{"compound": "Mg₂Fe₃Ga", "space_group": "No. 166", "method": "MS-PBEl", "formation enthalpy [eV/atom]": -0.04}
{"compound": "double perovskite Ba₂NiMoO₆", "space_group": "No. 225", "method": "HSE", "formation enthalpy [eV/atom]": -2.45}
{"compound": "Ti₂VMoTe₈", "space_group": "No. 25", "method": "BEEF-vdW", "remark": "doubtful: it includes the strain energy of another functional's geometry", "formation enthalpy [eV/atom]": -0.39}
{"compound": "Ti3S2Te4", "space_group": "P3m1", "method": "BEEF-vdW", "remark": "doubtful: it includes the strain energy of another functional's geometry", "formation enthalpy [eV/atom]": -0.90}
{"compound": "BaTiP₂", "space_group": "No. 129", "method": "SOGGA", "remark": "doubtful: it includes the strain energy of another functional's geometry", "formation enthalpy [eV/atom]": -1.04}
{"compound": "HfZr₅Se₆", "space_group": "No. 189", "method": "SevenNet-0 (machine-learned potential)", "formation enthalpy [eV/atom]": -0.77}
{"compound": "ZrTi₃O₈", "space_group": "No. 8", "method": "GGA-PBEsol", "formation enthalpy [eV/atom]": -3.23}
{"compound": "Mo₃C₂", "space_group": "No. 127", "experiment": "Mo3C2 (phase not stated): formation enthalpy = -64 kJ/mol, or -0.133 eV/atom", "method": "mBEEF", "formation enthalpy [eV/atom]": 0.33}